{"compound": "InSb2Se4I", "space_group": "No. 12", "method": "r2SCAN meta-GGA", "enthalpy of formation [eV/atom]": -0.42}
{"compound": "La4Ge3", "space_group": "No. 220", "method": "r2SCAN meta-GGA", "remark": "only rough, in a semimetal", "principal plasma energy ratio ħω_p,mid/ħω_p,max": 1}
{"compound": "WRe3O", "space_group": "P-3m1", "method": "r2SCAN meta-GGA", "atomic volume [Å3/atom]": 14.1}
{"compound": "Sc2TeSe2", "space_group": "No. 71", "method": "r2SCAN+rVV10", "G [GPa]": 32, "E-modulus [GPa]": 79}
{"compound": "CsYNi4Hf4Te10", "space_group": "No. 8", "method": "HSE06 hybrid DFT", "computed SOC-corrected band gap [eV]": 0.70}
{"compound": "Li3Ba2NbN4", "space_group": "No. 15", "method": "HSE06 hybrid DFT", "enthalpy of formation [eV/atom]": -0.86}
{"compound": "Cs2BaCdBi2", "space_group": "No. 26", "method": "HSE06 hybrid DFT", "remark": "without spin-orbit coupling", "computed bandgap [eV]": 0.41}
{"compound": "ordered AgGa0.5Al0.5Te2", "space_group": "No. 121", "system": "temperature: 300", "method": "r2SCAN+rVV10", "highest principal lattice thermal conductivity (LTC) at 300 K from an r2SCAN phonon BTE calculation [W/m-K]": 2.12, "isotopically pure average lattice thermal conductivity at 300 K (r2SCAN, BTE) [W/m-K]": 1.82, "4-phonon to total scattering rate ratio for heat-carrying modes (phonon BTE, r2SCAN, 300 K) [%]": 25.6, "mean free path above which phonons carry half of the heat at 300 K (Boltzmann transport, r²SCAN) [nm]": 13.6, "κ_lat along the a axis at 300 K from the phonon Boltzmann equation in r2SCAN [W/m-K]": 2.12, "phonon thermal conductivity along b at 300 K from r²SCAN Boltzmann transport calculations [W/m-K]": 2.12}